crystal; space group; case; method; ω at 50% κph accumulation (100 nm grains) [1/cm]; ω at 90% κph accumulation (100 nm grains) [1/cm]
tetragonal Co2TeO6; P4_2/mnm; at a temperature of 300 K; r2SCAN+U; 149; 307